Simulation summary

Al2Se3S2 (space group Cm), under uniaxial strain of +2% in the [010] direction by HSE06 => longest distance from Se to its first shell of neighbours 2.823 Å, mean transverse strain -0.635 %
C8H6Se2 (space group P21/c), at 4 GPa by HSE06+D3 => longest distance from Se to its first shell of neighbours 1.862 Å, change in volume -19.66 %
Cd4SeTeS2 (space group Amm2), -0.8% (100) biaxial strain by r2SCAN => longest distance from Se to its first shell of neighbours 2.674 Å, strain normal to the (100) plane 0.795 %
ZrTiSe2S2 (space group P2/m), +1.5% (100) biaxial strain by HSE06+D3 => longest distance from Se to its first shell of neighbours 2.677 Å, strain normal to the (100) plane -0.596 %
Cu4Cd2Ge2SeSTe6 (space group Cm), +3% (001) biaxial strain by PBEsol => longest distance from Se to its first shell of neighbours 2.667 Å, strain normal to the (001) plane -2.498 %
Ge4SSe3 (space group Pm), +1% uniaxial strain along [010] by r2SCAN+rVV10 => longest distance from Se to its first shell of neighbours 2.565 Å, mean transverse strain -0.458 %
TiSn2S2Te2Se2 (space group C2/m), -2% (100) biaxial strain by r2SCAN+D3(BJ) => longest distance from Se to its first shell of neighbours 2.712 Å, strain normal to the (100) plane 2.179 %
Cu4HfZrSe6 (space group Pm), -0.8% uniaxial strain along [010] by r2SCAN+D3(BJ) => longest distance from Se to its first shell of neighbours 2.781 Å, mean transverse strain 0.216 %
Hg4Zn4SeSTe6 (space group P1), +2.4% biaxial strain in the (001) plane by r2SCAN => longest distance from Se to its first shell of neighbours 2.744 Å, strain normal to the (001) plane -2.139 %
Ge3Se2S (space group Amm2), +1.6% (001) biaxial strain by r2SCAN+rVV10 => longest distance from Se to its first shell of neighbours 2.767 Å, strain normal to the (001) plane -1.076 %
Ba3SSe2 (space group Immm) by HSE06 => longest distance from Se to its first shell of neighbours 3.321 Å
SnGe3Se3Te (space group Amm2), +2% biaxial strain in the (100) plane by HSE06 => longest distance from Se to its first shell of neighbours 3.500 Å, strain normal to the (100) plane -0.986 %
VSnS3Se (space group Ima2), +2% (001) biaxial strain by PBEsol => longest distance from Se to its first shell of neighbours 2.889 Å, strain normal to the (001) plane -0.873 %
diindium selenide (space group C2/m), -2.4% (100) biaxial strain by PBEsol => longest distance from Se to its first shell of neighbours 2.888 Å, strain normal to the (100) plane 4.485 %
TaMnSe5 (space group P21/m), +0.75% uniaxial strain along [010] by rVV10 (remark: not the ground state) => longest distance from Se to its first shell of neighbours 2.811 Å, mean transverse strain -0.173 %
NiSbSe4 (space group C2/m), 0.5 GPa by r2SCAN+rVV10 => longest distance from Se to its first shell of neighbours 2.444 Å, change in volume -1.346 %
Cd6SnS3Se4 (space group Cm), -1% (001) biaxial strain by r2SCAN => longest distance from Se to its first shell of neighbours 2.949 Å, strain normal to the (001) plane 0.908 %
Sn4S3Se (space group Amm2) by r2SCAN+rVV10 => longest distance from Se to its first shell of neighbours 2.968 Å
Pd2TeSeO6 (space group Cm), under uniaxial strain of +1% in the [010] direction by rVV10 => longest distance from Se to its first shell of neighbours 1.877 Å, mean transverse strain -0.239 %
Ga2TeSe (space group Ima2) by HSE06 => longest distance from Se to its first shell of neighbours 2.431 Å
PbSn2Se3 (space group Immm), +1.5% (001) biaxial strain by r2SCAN => longest distance from Se to its first shell of neighbours 3.085 Å, strain normal to the (001) plane -1.073 %
ZrSn2S4Se2 (space group Cm), +1.6% uniaxial strain along [010] by HSE06+D3 => longest distance from Se to its first shell of neighbours 2.794 Å, mean transverse strain -0.427 %
elemental selenium (space group Cmme), 3 GPa by r2SCAN+D3(BJ) => longest distance from Se to its first shell of neighbours 2.151 Å, change in volume -13.21 %
Cu2HfSSe2 (space group C2/m), under uniaxial strain of -2.4% in the [010] direction by HSE06 => longest distance from Se to its first shell of neighbours 2.878 Å, mean transverse strain 0.650 %
Pt3Se (space group Cmcm), 12 GPa by r2SCAN => longest distance from Se to its first shell of neighbours 2.983 Å, change in volume -7.667 %
V2Se3 (space group C2/m), under uniaxial strain of +1.6% in the [010] direction by r2SCAN+D3(BJ) => longest distance from Se to its first shell of neighbours 2.567 Å, mean transverse strain -0.309 %
Cu2SiSe3 (space group Cc), +3% (100) biaxial strain by r2SCAN => longest distance from Se to its first shell of neighbours 2.489 Å, strain normal to the (100) plane -1.818 %
Zr2Pt2Se5Te3 (space group Pm), under uniaxial strain of -1.6% in the [100] direction by r2SCAN+rVV10 => longest distance from Se to its first shell of neighbours 2.789 Å, mean transverse strain 0.383 %
selenium(VI) oxide (space group Cmcm), 1 GPa by HSE06+D3 => longest distance from Se to its first shell of neighbours 1.597 Å, change in volume -11.81 %
La4SeS3O4 (space group Cm), at 6 GPa by r2SCAN => longest distance from Se to its first shell of neighbours 2.210 Å, change in volume -5.615 %
NbPt2Se4Te2 (space group Cm), -1% uniaxial strain along [010] by r2SCAN+rVV10 => longest distance from Se to its first shell of neighbours 2.660 Å, mean transverse strain 0.438 %
In2Zr2Se3S3 (space group Pm), +2% (001) biaxial strain by r2SCAN => longest distance from Se to its first shell of neighbours 2.822 Å, strain normal to the (001) plane -0.501 %